Relaxed structures from a DFT study of Au on Ga's site at the Ga core of the Frank partial of vacancy type in GaAs (F-43m)

They can include metastable forms and reference structures, such as a clean host or a free molecule. Learned potentials proposed many of the starting structures, and made any amorphous part.

The defect in the dipole's cell (As308AuGa307, charge +2), relaxed in r2SCAN:
616
Lattice="21.3215 -21.2769 -1.8854 20.0624 21.2769 1.9412 0 0 16.0337" pbc="T T T"
As 23.973 -11.876 0.048
Ga 26.292 -11.033 0.021
As 26.295 -8.568 0.026
Ga 21.693 -7.765 0.047
Ga 28.54 -7.565 -0.01
As 33.061 -7.427 0.033
Ga 7.862 -6.646 0.043
As 21.691 -5.32 0.046
As 28.475 -5.125 0
Ga 23.989 -4.545 0.023
As 7.911 -4.177 0.03
Ga 10.274 -3.622 -0.033
Ga 3.355 -2.961 0.029
As 24.102 -2.115 0.003
Ga 26.397 -1.268 -0.021
As 3.504 -0.476 0.041
As 37.737 -0.356 0.049
As 19.118 -18.345 0.093
Ga 21.504 -17.584 0.093
As 21.59 -15.121 0.072
Ga 23.947 -14.341 0.057
Ga 16.957 -14.105 0.078
As 17 -11.64 0.071
Ga 19.348 -10.958 0.064
Ga 12.431 -10.412 0.079
As 19.37 -8.507 0.061
As 12.44 -7.955 0.09
Ga 14.811 -7.396 0.06
Ga 35.275 -6.247 0.054
As 14.839 -4.963 0.061
Ga 17.187 -4.332 0.066
Ga 30.526 -3.778 0.108
As 35.282 -3.721 0.052
Ga 37.648 -2.85 0.056
As 17.238 -1.912 0.087
Ga 19.556 -1.178 0.064
Ga 12.698 -0.599 0.091
Ga 14.958 2.12 0.213
Au 29.576 -1.494 0.923
As 12.605 1.733 0.86
Ga 9.471 7.576 1.784
As 7.363 6.185 1.935
As 14.093 7.665 1.922
As 9.532 10.039 1.872
As 16.309 11.029 1.949
Ga 11.68 11.351 1.91
Ga 27.46 -14.292 2.03
As 27.471 -11.787 2.036
Ga 29.677 -10.617 2.004
As 29.741 -8.143 2.022
Ga 25.119 -7.817 2.034
Ga 31.866 -6.778 2.034
As 25.07 -5.38 2.039
Ga 27.322 -4.527 2.045
As 4.505 -3.842 2.031
Ga 6.892 -3.171 2.032
Ga 23.007 -1.261 2.023
As 7.176 -0.657 2.021
Ga 4.818 0.313 2.019
Ga 31.942 1.023 2.005
As 23.003 1.167 2.034
Ga 25.322 1.922 2.015
As 4.974 2.815 2.008
As 32.181 3.5 2.038
Ga 7.378 3.605 2.015
Ga 34.566 4.036 2.031
As 25.318 4.336 2.017
As 18.54 4.521 2.041
Ga 27.671 4.893 2.011
Ga 20.832 5.298 2.021
As 34.661 6.52 2.016
As 27.73 7.335 2
As 20.848 7.737 1.99
Ga 30.109 7.852 2.008
Ga 23.165 8.472 1.992
Ga 16.341 8.588 1.96
As 30.121 10.312 2
As 23.188 10.915 1.98
Ga 25.528 11.594 1.987
Ga 18.615 11.866 1.963
As 25.561 14.042 1.976
As 18.638 14.32 1.955
Ga 20.979 15.101 1.965
As 21.047 17.56 1.958
As 22.688 -18.412 2.102
Ga 17.951 -17.497 2.097
As 25.122 -15.152 2.065
As 18.066 -15.019 2.082
Ga 20.426 -14.291 2.077
As 20.471 -11.83 2.068
As 13.545 -11.341 2.073
Ga 22.805 -11.07 2.054
Ga 15.9 -10.723 2.075
As 22.814 -8.618 2.051
As 15.916 -8.272 2.075
As 8.955 -7.573 2.054
Ga 18.267 -7.629 2.067
Ga 11.306 -6.967 2.064
As 18.285 -5.191 2.07
As 11.32 -4.483 2.069
Ga 20.602 -4.459 2.055
As 31.892 -4.222 2.065
Ga 13.729 -4.117 2.066
Ga 34.085 -2.894 2.054
As 27.468 -2.123 2.066
As 20.691 -2.024 2.054
As 13.699 -1.722 2.072
Ga 16.076 -1.075 2.077
As 34.115 -0.288 2.05
Ga 38.971 0.453 2.053
As 16.258 1.318 2.09
Ga 18.528 2.091 2.056
Ga 13.994 5.271 2.124
As 11.57 4.753 2.534
As 12.747 1.501 3.381
As 10.852 6.891 3.659
Ga 12.897 8.29 3.903
As 12.888 10.727 3.921
As 15.148 14.255 3.943
As 17.508 17.597 3.949
As 19.983 20.872 3.948
Ga 26.272 -11.052 4.044
As 26.273 -8.594 4.045
As 12.443 -7.942 4.045
Ga 28.509 -7.606 4.039
As 33.066 -7.442 4.039
As 28.492 -5.211 4.044
Ga 3.356 -2.965 4.027
Ga 29.575 -1.698 4.023
Ga 19.558 -1.171 4.045
As 3.51 -0.482 3.999
Ga 1.173 0.391 3.995
As 30.562 0.504 4.013
Ga 35.394 0.516 4.046
As 26.415 1.139 4.043
Ga 21.871 2.009 4.039
Ga 15.041 2.117 4.024
As 8.557 2.611 4.042
As 35.633 3.046 4.039
Ga 3.755 3.647 3.994
As 28.745 4.107 4.049
As 21.921 4.444 4.031
Ga 24.233 5.178 4.033
Ga 17.435 5.349 4.042
As 31.212 6.936 4.022
Ga 33.581 7.474 4.023
As 24.276 7.61 3.996
As 17.441 7.781 3.984
Ga 26.619 8.259 3.983
Ga 19.739 8.585 3.994
As 26.642 10.696 3.984
As 19.75 11.032 3.974
Ga 29.016 11.244 4
Ga 15.133 11.778 3.95
Ga 22.077 11.792 3.981
As 22.12 14.248 3.971
Ga 24.473 14.962 3.982
Ga 17.47 15.13 3.956
Ga 19.877 18.396 3.957
As 19.119 -18.349 4.104
Ga 21.504 -17.591 4.107
As 21.585 -15.128 4.085
Ga 23.94 -14.352 4.074
Ga 16.949 -14.115 4.084
As 23.959 -11.888 4.062
As 16.999 -11.649 4.076
Ga 19.347 -10.961 4.073
Ga 12.437 -10.398 4.061
As 19.371 -8.509 4.07
Ga 21.696 -7.767 4.059
Ga 14.81 -7.375 4.084
Ga 7.854 -6.641 4.059
Ga 35.278 -6.254 4.055
As 21.693 -5.321 4.061
As 14.831 -4.937 4.093
Ga 23.993 -4.553 4.057
Ga 17.183 -4.327 4.075
As 7.896 -4.169 4.062
Ga 30.544 -3.899 4.065
As 35.287 -3.729 4.053
Ga 37.65 -2.85 4.066
As 24.09 -2.119 4.05
As 17.24 -1.907 4.061
Ga 26.357 -1.239 4.122
Ga 12.7 -0.784 4.129
As 37.734 -0.356 4.058
Ga 8.247 0.109 4.144
As 19.567 1.26 4.085
As 15.171 4.512 4.085
Ga 31.135 4.478 4.051
Ga 10.263 -3.646 4.175
Ga 11.028 3.095 4.247
As 10.349 -1.228 4.811
Ga 28.634 1.813 4.802
Ga 9.556 7.329 5.78
As 9.595 9.886 5.825
As 7.35 6.146 5.897
As 13.994 7.535 5.937
Ga 11.678 11.326 5.919
Ga 27.496 -14.318 6.045
As 27.489 -11.812 6.035
Ga 29.715 -10.678 5.956
As 29.777 -8.201 6.009
Ga 25.141 -7.773 6.049
Ga 31.886 -6.78 6.047
Ga 27.399 -4.387 6.046
As 4.469 -3.858 6.041
Ga 22.954 -1.267 6.045
As 34.141 -0.334 6.047
Ga 4.67 0.334 6.028
Ga 31.941 0.861 6.034
As 22.949 1.161 6.044
Ga 25.234 1.903 6.034
As 4.957 2.817 5.997
As 32.163 3.403 6.036
Ga 7.378 3.596 6.013
Ga 34.537 4.014 6.039
As 25.346 4.333 6.026
Ga 27.679 5.05 6.029
Ga 20.815 5.288 6.036
As 34.652 6.503 6.028
As 27.713 7.449 6.013
As 20.86 7.73 5.995
Ga 30.111 7.878 6.019
Ga 16.253 8.52 5.978
Ga 23.173 8.473 5.998
As 30.129 10.332 6.009
As 23.189 10.914 5.987
As 16.283 10.983 5.961
Ga 25.534 11.575 5.994
Ga 18.593 11.842 5.973
As 25.56 14.029 5.989
As 18.628 14.304 5.963
Ga 20.971 15.091 5.971
As 21.046 17.553 5.962
As 22.701 -18.412 6.114
Ga 17.946 -17.496 6.102
As 25.141 -15.155 6.074
As 18.064 -15.017 6.09
Ga 20.424 -14.286 6.086
As 20.475 -11.822 6.077
As 13.533 -11.324 6.078
Ga 22.81 -11.053 6.065
Ga 15.898 -10.739 6.08
As 22.833 -8.595 6.063
As 15.915 -8.292 6.077
As 8.969 -7.578 6.061
Ga 18.263 -7.636 6.075
Ga 11.355 -7.096 6.077
As 25.142 -5.323 6.053
As 18.276 -5.2 6.077
As 11.404 -4.668 6.082
Ga 20.592 -4.467 6.064
As 31.886 -4.263 6.063
Ga 13.739 -4.01 6.098
Ga 6.833 -3.171 6.063
Ga 34.079 -2.941 6.057
As 20.642 -2.032 6.062
As 27.757 -1.964 6.065
As 13.849 -1.565 6.136
Ga 16.196 -1.031 6.079
As 6.927 -0.641 6.081
Ga 38.979 0.447 6.062
As 16.055 1.373 6.13
Ga 18.391 2.108 6.073
As 18.511 4.534 6.066
Ga 13.899 5.084 6.071
As 12.109 3.441 6.38
As 10.379 -1.192 7.34
Ga 28.622 1.811 7.277
As 10.705 6.87 7.839
Ga 12.826 8.213 7.932
As 12.869 10.679 7.932
Ga 26.286 -11.048 8.042
As 26.287 -8.591 8.047
Ga 28.533 -7.624 8.022
As 28.507 -5.217 8.034
As 7.911 -4.176 8.047
Ga 10.273 -3.621 7.983
Ga 3.355 -2.962 8.046
As 24.086 -2.116 8.04
Ga 8.333 0.205 7.961
Ga 1.174 0.392 8.034
As 30.543 0.481 8.036
As 26.403 1.139 8.03
As 19.568 1.257 8.047
Ga 21.87 2.012 8.049
As 8.589 2.821 8.042
As 35.628 3.039 8.04
Ga 3.776 3.646 8.003
As 28.741 4.109 8.015
As 21.925 4.446 8.036
Ga 31.133 4.465 8.024
Ga 24.233 5.184 8.013
As 31.211 6.928 8.02
Ga 33.575 7.485 8.025
As 24.272 7.615 8.011
As 17.448 7.781 7.981
Ga 26.615 8.263 8.035
Ga 19.745 8.581 7.99
As 26.638 10.697 8.013
As 19.749 11.027 7.98
Ga 29.011 11.243 8.011
Ga 15.111 11.763 7.955
Ga 22.075 11.786 7.989
As 15.14 14.247 7.951
As 22.11 14.24 7.98
Ga 24.459 14.95 7.987
Ga 17.465 15.126 7.963
As 17.51 17.596 7.958
Ga 19.885 18.398 7.965
As 20.009 20.874 7.957
As 19.118 -18.348 8.106
Ga 21.503 -17.586 8.109
As 21.588 -15.124 8.088
Ga 23.944 -14.346 8.074
Ga 16.951 -14.111 8.094
As 23.969 -11.883 8.065
As 16.999 -11.644 8.087
Ga 19.347 -10.959 8.081
Ga 12.431 -10.412 8.094
As 19.372 -8.508 8.079
As 12.438 -7.955 8.106
Ga 21.696 -7.763 8.067
Ga 14.81 -7.397 8.076
As 33.07 -7.448 8.056
Ga 7.861 -6.645 8.06
Ga 35.277 -6.258 8.069
As 21.698 -5.319 8.066
As 14.834 -4.963 8.076
Ga 24 -4.548 8.054
Ga 17.182 -4.333 8.081
Ga 30.546 -3.878 8.063
As 35.284 -3.734 8.068
Ga 37.645 -2.853 8.072
As 17.224 -1.912 8.099
Ga 29.518 -1.702 8.117
Ga 19.536 -1.174 8.072
Ga 26.359 -1.246 8.052
Ga 12.696 -0.595 8.106
As 3.507 -0.478 8.057
As 37.724 -0.358 8.064
Ga 35.376 0.509 8.059
As 15.112 4.529 8.117
Ga 17.392 5.351 8.076
Ga 14.956 2.123 8.231
Ga 10.728 4.359 8.156
As 12.602 1.737 8.882
Ga 9.473 7.567 9.802
As 14.088 7.672 9.942
As 9.535 10.025 9.892
Ga 11.681 11.339 9.931
Ga 27.461 -14.295 10.048
Ga 29.685 -10.627 10.028
As 29.762 -8.164 10.043
Ga 27.401 -4.385 10.029
As 4.505 -3.842 10.048
Ga 6.893 -3.171 10.05
As 27.711 -1.956 10.044
Ga 22.956 -1.252 10.031
As 7.177 -0.657 10.038
Ga 4.819 0.312 10.036
Ga 31.89 0.972 10.037
As 4.975 2.813 10.025
As 32.165 3.46 10.041
Ga 7.379 3.603 10.031
Ga 34.55 4.021 10.04
As 25.307 4.351 10.037
Ga 27.658 4.907 10.044
Ga 20.831 5.299 10.04
As 7.363 6.18 9.953
As 34.654 6.51 10.03
As 27.728 7.345 10.024
As 20.848 7.737 10.008
Ga 30.109 7.852 10.026
Ga 23.164 8.472 10.013
Ga 16.338 8.588 9.977
As 30.121 10.313 10.016
As 23.187 10.915 9.999
As 16.305 11.03 9.967
Ga 25.528 11.593 10.008
Ga 18.613 11.864 9.98
As 25.561 14.041 9.995
As 18.635 14.319 9.972
Ga 20.977 15.099 9.982
As 21.047 17.558 9.976
As 22.688 -18.412 10.118
Ga 17.953 -17.495 10.109
As 25.122 -15.153 10.081
As 18.069 -15.017 10.097
Ga 20.43 -14.285 10.093
As 20.479 -11.822 10.084
As 27.475 -11.793 10.054
As 13.542 -11.346 10.088
Ga 22.815 -11.054 10.07
Ga 15.899 -10.728 10.09
As 22.835 -8.596 10.068
As 15.913 -8.275 10.09
Ga 25.144 -7.773 10.05
As 8.954 -7.574 10.071
Ga 18.264 -7.633 10.083
Ga 11.305 -6.968 10.081
Ga 31.887 -6.776 10.062
As 25.143 -5.323 10.053
As 18.279 -5.195 10.085
As 11.318 -4.484 10.085
Ga 20.596 -4.461 10.068
As 31.891 -4.263 10.063
Ga 13.727 -4.118 10.083
Ga 34.065 -2.928 10.065
As 20.655 -2.024 10.06
As 13.694 -1.721 10.089
Ga 16.07 -1.075 10.094
As 34.088 -0.308 10.055
Ga 38.972 0.449 10.061
As 22.993 1.176 10.053
As 16.257 1.318 10.107
Ga 25.311 1.941 10.05
Ga 18.528 2.091 10.076
As 18.54 4.522 10.059
Ga 13.994 5.275 10.142
As 11.571 4.751 10.552
As 12.747 1.5 11.402
As 10.851 6.889 11.681
Ga 12.893 8.295 11.927
Ga 28.505 -7.586 12.03
As 28.496 -5.194 12.037
Ga 23.989 -4.549 12.049
Ga 30.538 -3.855 12.041
Ga 3.355 -2.964 12.044
As 24.037 -2.119 12.026
As 3.51 -0.481 12.015
Ga 1.173 0.391 12.01
Ga 35.405 0.515 12.035
As 26.412 1.115 12.05
Ga 15.041 2.117 12.042
As 35.634 3.045 12.046
Ga 3.755 3.646 12.01
As 31.211 6.922 12.034
Ga 33.58 7.467 12.036
As 24.276 7.61 12.018
As 17.439 7.781 12.002
Ga 26.621 8.252 12.013
Ga 19.738 8.584 12.013
As 12.882 10.733 11.952
As 26.643 10.692 12.007
As 19.748 11.031 11.991
Ga 29.016 11.242 12.017
Ga 15.129 11.778 11.97
Ga 22.076 11.792 11.999
As 22.119 14.247 11.989
As 15.144 14.254 11.966
Ga 24.472 14.962 11.999
Ga 17.466 15.127 11.974
As 17.504 17.595 11.967
Ga 19.875 18.394 11.974
As 19.985 20.87 11.962
As 19.118 -18.346 12.119
Ga 21.504 -17.589 12.122
As 21.586 -15.126 12.101
Ga 23.941 -14.349 12.089
Ga 16.953 -14.115 12.1
As 23.961 -11.885 12.078
As 16.999 -11.649 12.092
Ga 19.348 -10.961 12.088
Ga 26.273 -11.046 12.055
Ga 12.436 -10.404 12.078
As 26.276 -8.588 12.058
As 19.37 -8.511 12.085
As 12.44 -7.946 12.062
Ga 21.695 -7.768 12.071
Ga 14.809 -7.379 12.1
As 33.053 -7.422 12.087
Ga 7.855 -6.642 12.076
Ga 35.272 -6.252 12.08
As 21.691 -5.325 12.07
As 14.827 -4.94 12.109
Ga 17.181 -4.33 12.091
As 7.897 -4.17 12.079
As 35.277 -3.73 12.074
Ga 37.643 -2.852 12.082
As 17.231 -1.909 12.078
Ga 26.302 -1.279 12.056
Ga 19.547 -1.171 12.063
Ga 12.702 -0.786 12.15
As 37.741 -0.358 12.063
As 30.568 0.472 12.052
As 19.567 1.26 12.105
Ga 21.873 2.009 12.064
As 8.558 2.611 12.06
As 28.744 4.083 12.066
As 21.92 4.444 12.052
As 15.17 4.513 12.102
Ga 31.134 4.458 12.057
Ga 24.233 5.177 12.06
Ga 17.436 5.348 12.061
Ga 10.264 -3.647 12.192
Ga 29.509 -1.693 12.193
Ga 8.248 0.109 12.162
Ga 11.028 3.094 12.265
As 10.35 -1.229 12.83
Ga 28.639 1.781 12.819
Ga 9.556 7.332 13.803
As 7.351 6.146 13.916
As 9.598 9.888 13.851
As 27.488 -11.803 14.049
Ga 29.71 -10.66 13.973
As 29.765 -8.171 14.017
Ga 27.357 -4.368 14
As 27.647 -1.965 13.965
Ga 4.67 0.334 14.045
Ga 32.029 0.863 13.997
As 4.957 2.817 14.014
As 32.175 3.407 14.048
Ga 7.378 3.597 14.032
As 25.352 4.318 14.046
As 34.656 6.504 14.043
As 27.719 7.418 14.037
As 13.994 7.535 13.957
As 20.859 7.729 14.013
Ga 30.113 7.867 14.032
Ga 16.252 8.521 13.996
Ga 23.174 8.472 14.019
As 30.127 10.324 14.024
As 23.189 10.914 14.005
As 16.282 10.984 13.979
Ga 11.673 11.342 13.956
Ga 25.534 11.576 14.013
Ga 18.593 11.843 13.991
As 25.56 14.029 14.006
As 18.627 14.304 13.981
Ga 20.97 15.092 13.989
As 21.045 17.554 13.979
As 22.7 -18.41 14.131
Ga 17.951 -17.493 14.12
As 25.141 -15.152 14.09
As 18.066 -15.014 14.108
Ga 20.427 -14.285 14.103
Ga 27.495 -14.313 14.061
As 20.475 -11.822 14.094
As 13.532 -11.326 14.096
Ga 22.81 -11.054 14.081
Ga 15.898 -10.741 14.096
As 22.828 -8.598 14.078
As 15.914 -8.294 14.093
Ga 25.134 -7.775 14.059
As 8.969 -7.581 14.078
Ga 18.262 -7.638 14.09
Ga 11.355 -7.098 14.094
Ga 31.851 -6.723 14.083
As 25.12 -5.33 14.056
As 18.275 -5.202 14.091
As 11.405 -4.67 14.1
Ga 20.591 -4.469 14.075
As 31.83 -4.155 14.107
Ga 13.74 -4.013 14.116
As 4.469 -3.856 14.057
Ga 6.833 -3.171 14.08
Ga 34.075 -2.922 14.077
As 20.639 -2.034 14.075
Ga 22.951 -1.273 14.051
Ga 16.201 -1.034 14.102
As 6.927 -0.641 14.099
As 34.2 -0.33 14.05
Ga 38.979 0.45 14.074
As 22.964 1.156 14.063
As 16.057 1.371 14.147
Ga 25.26 1.882 14.052
Ga 18.393 2.105 14.093
Ga 34.547 4.016 14.05
As 18.511 4.533 14.085
Ga 27.694 5.008 14.061
Ga 13.898 5.085 14.089
Ga 20.816 5.287 14.056
As 13.852 -1.568 14.156
As 12.105 3.446 14.4
Ga 28.705 1.704 15.302
As 10.38 -1.194 15.359
As 10.705 6.873 15.859
Ga 8.334 0.204 15.979
As 30.728 0.411 16.012
As 26.444 1.116 16.046
Ga 3.775 3.648 16.02
As 28.763 4.036 16.039
Ga 31.142 4.462 16.042
Ga 24.239 5.174 16.031
As 31.211 6.925 16.035
Ga 33.577 7.481 16.042
As 24.275 7.607 16.028
As 17.449 7.78 15.997
Ga 12.828 8.213 15.953
Ga 26.618 8.255 16.048
Ga 19.745 8.582 16.007
As 12.872 10.679 15.954
As 26.639 10.692 16.028
As 19.75 11.028 15.996
Ga 29.011 11.239 16.027
Ga 15.112 11.765 15.975
Ga 22.075 11.787 16.005
As 22.111 14.241 15.996
As 15.14 14.251 15.972
Ga 24.459 14.952 16.003
Ga 17.465 15.127 15.981
As 17.508 17.598 15.974
Ga 19.883 18.399 15.981
As 20.008 20.876 15.972
Ga 1.171 0.394 16.051
Ga 35.399 0.521 16.082
As 19.574 1.253 16.065
Ga 21.877 2.005 16.064
As 8.588 2.821 16.06
As 35.633 3.049 16.06
As 21.929 4.441 16.054
As 15.113 4.526 16.133
Ga 17.391 5.35 16.093
Ga 10.725 4.366 16.175
